DFT results

GaN (wurtzite), B content 8.33% of cation sites, (0001) monodomain film, in-plane biaxial strain 0%, a single quasi-random Ga$_{44}$B$_4$N$_{48}$ configuration by r2SCAN+rVV10 => clamped-ion piezoelectric coefficient e33 -0.87 C m⁻², e33 (internal-strain contribution) 1.46 C m⁻², C33 at fixed internal atomic coordinates 489 GPa
Er-doped polar orthorhombic HfO$_2$ (Pca2₁) with Er on 6.25% of cation sites and charge-compensating vacancies on 1.56% of O sites, biaxially strained (0%) (111) film, one Hf$_{30}$Er$_2$O$_{63}$ special quasi-random supercell, monodomain state, direction 1 the long axis and direction 3 the polar axis, with P measured from fluorite by r2SCAN+rVV10 => clamped-ion piezoelectric coefficient e33 0.58 C m⁻², e33 (internal-strain contribution) -1.85 C m⁻², C33 at fixed internal atomic coordinates 444 GPa
wurtzite Al0.67Sc0.33N with B on 8.33% of the cation sites, (0001) film at -2% biaxial strain, one quasi-random Al28Sc16B4N48 cell, single domain by r2SCAN+rVV10 => clamped-ion piezoelectric coefficient e33 -0.57 C m⁻², e33 (internal-strain contribution) 2.15 C m⁻², C33 at fixed internal atomic coordinates 399 GPa
wurtzite AlN with Yb on 33.3% of the cation sites, stress-free, one quasi-random Al32Yb16N48 cell, single domain by r2SCAN+rVV10 => clamped-ion piezoelectric coefficient e33 -0.49 C m⁻², e33 (internal-strain contribution) 2.67 C m⁻², C33 at fixed internal atomic coordinates 366 GPa
polar Pca2₁ HfO$_2$ with cation-site fractions of 12.5% Y and 12.5% Ta, no applied stress, random alloy modelled by one Hf$_{24}$Y$_4$Ta$_4$O$_{64}$ SQS, single-domain, axis convention: 1 the longest axis, 3 parallel to P on the fluorite-referenced branch by r2SCAN+rVV10 => clamped-ion piezoelectric coefficient e33 0.62 C m⁻², e33 (internal-strain contribution) -2.18 C m⁻², C33 at fixed internal atomic coordinates 446 GPa
P6_3mc AlN, (0001) film, equibiaxial in-plane strain -3%, uniformly polarized single domain by r2SCAN+rVV10 => clamped-ion piezoelectric coefficient e33 -0.57 C m⁻², e33 (internal-strain contribution) 1.60 C m⁻², C33 at fixed internal atomic coordinates 543 GPa
Pb-doped polar orthorhombic HfO$_2$ (Pca2₁) with Pb on 3.12% of cation sites and charge-compensating vacancies on 1.56% of O sites, no applied stress, random alloy modelled by one Hf$_{31}$PbO$_{63}$ SQS, single-domain, axis convention: 1 the longest axis, 3 parallel to P on the fluorite-referenced branch by r2SCAN+rVV10 => clamped-ion piezoelectric coefficient e33 0.62 C m⁻², e33 (internal-strain contribution) -1.95 C m⁻², C33 at fixed internal atomic coordinates 440 GPa
wurtzite AlN:Hf with 6.25% cation-site substitution and 2.08% of cation sites vacant for charge compensation, (0001) monodomain film, in-plane biaxial strain +1%, a single quasi-random Al$_{44}$Hf$_3$N$_{48}$ configuration by r2SCAN+rVV10 => clamped-ion piezoelectric coefficient e33 -0.40 C m⁻², e33 (internal-strain contribution) 2.35 C m⁻², C33 at fixed internal atomic coordinates 436 GPa
polar orthorhombic (Pca21) HfO2 with uncompensated vacancies on 1.56% of the O sites, (001) film at +2% biaxial strain, Hf32O63 cell, single domain, axis 1 the long one and 3 along the polarization as counted from fluorite by r2SCAN+rVV10 => clamped-ion piezoelectric coefficient e33 0.58 C m⁻², e33 (internal-strain contribution) -2.71 C m⁻², C33 at fixed internal atomic coordinates 427 GPa
AlN (wurtzite), Lu content 16.7% of cation sites, (0001) monodomain film, in-plane biaxial strain -3%, a single quasi-random Al$_{40}$Lu$_8$N$_{48}$ configuration by r2SCAN+rVV10 => clamped-ion piezoelectric coefficient e33 -0.64 C m⁻², e33 (internal-strain contribution) 1.77 C m⁻², C33 at fixed internal atomic coordinates 466 GPa
Ca and Zr co-doped wurtzite AlN (8.33% and 8.33% of cation sites, respectively), (0001) monodomain film, in-plane biaxial strain +2%, a single quasi-random Al$_{40}$Ca$_4$Zr$_4$N$_{48}$ configuration by r2SCAN+rVV10 => clamped-ion piezoelectric coefficient e33 -0.37 C m⁻², e33 (internal-strain contribution) 2.60 C m⁻², C33 at fixed internal atomic coordinates 387 GPa
Ga and Y co-doped wurtzite AlN (16.7% and 16.7% of cation sites, respectively), 0 GPa, Al$_{32}$Ga$_8$Y$_8$N$_{48}$ quasirandom supercell, single configuration, one polar domain by r2SCAN+rVV10 => clamped-ion piezoelectric coefficient e33 -0.57 C m⁻², e33 (internal-strain contribution) 2.23 C m⁻², C33 at fixed internal atomic coordinates 405 GPa
Y-doped polar orthorhombic ZrO$_2$ (Pca2₁) with Y on 12.5% of cation sites and charge-compensating vacancies on 3.12% of O sites, no applied stress, random alloy modelled by one Zr$_{28}$Y$_4$O$_{62}$ SQS, single-domain, axis convention: 1 the longest axis, 3 parallel to P on the fluorite-referenced branch by r2SCAN+rVV10 (remark: a more distorted form of the stress-free polar phase is lower) => clamped-ion piezoelectric coefficient e33 0.54 C m⁻², e33 (internal-strain contribution) -1.56 C m⁻², C33 at fixed internal atomic coordinates 413 GPa
polar orthorhombic ZrO$_2$ (space group 29) with a cation-site Si fraction of 6.25%, biaxially strained (-1%) (001) film, one Zr$_{30}$Si$_2$O$_{64}$ special quasi-random supercell, monodomain state, direction 1 the long axis and direction 3 the polar axis, with P measured from fluorite by r2SCAN+rVV10 => clamped-ion piezoelectric coefficient e33 0.56 C m⁻², e33 (internal-strain contribution) -1.93 C m⁻², C33 at fixed internal atomic coordinates 457 GPa
polar orthorhombic Hf$_{0.5}$Zr$_{0.5}$O$_2$ (space group 29) with a cation-site Si fraction of 6.25%, biaxially strained (0%) (111) film, one Hf$_{15}$Zr$_{15}$Si$_2$O$_{64}$ special quasi-random supercell, monodomain state, direction 1 the long axis and direction 3 the polar axis, with P measured from fluorite by r2SCAN+rVV10 => clamped-ion piezoelectric coefficient e33 0.53 C m⁻², e33 (internal-strain contribution) -2.19 C m⁻², C33 at fixed internal atomic coordinates 460 GPa
Zn and Zr co-doped wurtzite GaN (12.5% and 12.5% of cation sites, respectively), 0 GPa, Ga$_{36}$Zn$_6$Zr$_6$N$_{48}$ quasirandom supercell, single configuration, one polar domain by r2SCAN+rVV10 => clamped-ion piezoelectric coefficient e33 -0.91 C m⁻², e33 (internal-strain contribution) 2.59 C m⁻², C33 at fixed internal atomic coordinates 408 GPa
Pca2_1 HfO$_2$:(Gd,Ti) with 12.5% Gd and 6.25% Ti on the cation sublattice and 3.12% charge-compensating V_O on the O sublattice, no applied stress, random alloy modelled by one Hf$_{26}$Gd$_4$Ti$_2$O$_{62}$ SQS, single-domain, axis convention: 1 the longest axis, 3 parallel to P on the fluorite-referenced branch by r2SCAN+rVV10 (remark: the polar phase is strongly distorted) => clamped-ion piezoelectric coefficient e33 0.44 C m⁻², e33 (internal-strain contribution) -1.13 C m⁻², C33 at fixed internal atomic coordinates 445 GPa
Gd-doped polar orthorhombic HfO$_2$ (Pca2₁) with Gd on 12.5% of cation sites and charge-compensating vacancies on 3.12% of O sites, biaxially strained (-2%) (001) film, one Hf$_{28}$Gd$_4$O$_{62}$ special quasi-random supercell, monodomain state, direction 1 the long axis and direction 3 the polar axis, with P measured from fluorite by r2SCAN+rVV10 (remark: functionals disagree widely) => clamped-ion piezoelectric coefficient e33 0.53 C m⁻², e33 (internal-strain contribution) -1.04 C m⁻²
Al$_{0.67}$Sc$_{0.33}$N (wurtzite), Ga content 8.33% of cation sites, (0001) monodomain film, in-plane biaxial strain -1%, a single quasi-random Al$_{28}$Sc$_{16}$Ga$_4$N$_{48}$ configuration by r2SCAN+rVV10 => clamped-ion piezoelectric coefficient e33 -0.63 C m⁻², e33 (internal-strain contribution) 2.71 C m⁻², C33 at fixed internal atomic coordinates 378 GPa
wurtzite GaN with Zn on 16.7% of the cation sites and Zr on 16.7% of the cation sites, stress-free, one quasi-random Ga32Zn8Zr8N48 cell, single domain by r2SCAN+rVV10 => clamped-ion piezoelectric coefficient e33 -0.93 C m⁻², e33 (internal-strain contribution) 2.71 C m⁻², C33 at fixed internal atomic coordinates 397 GPa
wurtzite AlN with Ca on 8.33% of the cation sites and Hf on 8.33% of the cation sites, (0001) film at +1% biaxial strain, one quasi-random Al40Ca4Hf4N48 cell, single domain by r2SCAN+rVV10 => clamped-ion piezoelectric coefficient e33 -0.41 C m⁻², e33 (internal-strain contribution) 2.38 C m⁻², C33 at fixed internal atomic coordinates 405 GPa
polar Pca2₁ HfO$_2$ with cation-site fractions of 3.12% Sc and 3.12% Ta, no applied stress, random alloy modelled by one Hf$_{30}$ScTaO$_{64}$ SQS, single-domain, axis convention: 1 the longest axis, 3 parallel to P on the fluorite-referenced branch by r2SCAN+rVV10 => clamped-ion piezoelectric coefficient e33 0.63 C m⁻², e33 (internal-strain contribution) -2.01 C m⁻², C33 at fixed internal atomic coordinates 455 GPa
GaN (wurtzite), Gd content 8.33% of cation sites, (0001) monodomain film, in-plane biaxial strain +3%, a single quasi-random Ga$_{44}$Gd$_4$N$_{48}$ configuration by r2SCAN+rVV10 => clamped-ion piezoelectric coefficient e33 -0.75 C m⁻², e33 (internal-strain contribution) 2.21 C m⁻², C33 at fixed internal atomic coordinates 387 GPa
La-doped polar orthorhombic Hf$_{0.5}$Zr$_{0.5}$O$_2$ (Pca2₁) with La on 6.25% of cation sites and charge-compensating vacancies on 1.56% of O sites, biaxially strained (-3%) (111) film, one Hf$_{15}$Zr$_{15}$La$_2$O$_{63}$ special quasi-random supercell, monodomain state, direction 1 the long axis and direction 3 the polar axis, with P measured from fluorite by r2SCAN+rVV10 => clamped-ion piezoelectric coefficient e33 0.61 C m⁻², e33 (internal-strain contribution) -2.86 C m⁻², C33 at fixed internal atomic coordinates 464 GPa